gaseous SiMeCl2 (name: dichloro(methyl)silicon) was studied in binary-encounter-Bethe (BEB) theory on G0W0 levels//ωB97X-D3(BJ) (remark: this method missed its lab check), where its maximum total EI cross section equals 13.2 Å².
gaseous Cu(nacnac)(CNMe) (name: (N,N'-dimethyl-2,4-pentanediiminato)(methyl isocyanide)copper) was studied in ωB97M-V//ωB97X-D3(BJ), where its energy change of the cation on relaxation from the neutral geometry equals -0.11 eV.
CH3CH2I adsorbed on Ru(0001) precovered with 4.9 I per nm² (1.02 nm² cell) was studied in rev-vdW-DF2, where its shortest adsorbate-to-substrate I–Ru bond distance equals 2.77 angstrom, its d_max(C-H) within the adsorbate equals 1.10 angstrom, its C–C bond distance in the adsorbate equals 1.51 angstrom and its C-I bond length of the adsorbed species equals 2.22 angstrom.
Within HSE06 on r2SCAN geometries, an O atom (bonded to 2 Ga and 1 Zn; 3.22 Å from the defect) at interstitial H (charge +1; as a hydroxyl; nearest metals Ga at 2.3 Å, Zn at 2.5 Å, Zn at 2.5 Å, Ga at 2.9 Å and Ga at 3.1 Å) in a-Ga-Zn-O (cation ratio Ga:Zn = 2:1) (remark: such values missed their lab check; a learned potential made the glass) is found to have an oxygen-17 quadrupolar coupling C_Q of 5.88 MHz.